First-principles data

At the r2SCAN level, a disordered solid solution of Ga0.875Fe0.125P (space group F-43m, no. 216) (remark: HSE06's gap comes out narrower than the semilocal one, so one of them is wrong) shows an E_form of -0.43 eV atom⁻¹.